With r2SCAN meta-GGA, we obtain for W substituting for Hf (site 1 of 3) in Hf3VN4 [R-3m, No. 166] (5.56% W-doped) a density of states within about 0.4 eV of the Fermi level of 0.381 states/eV per atom.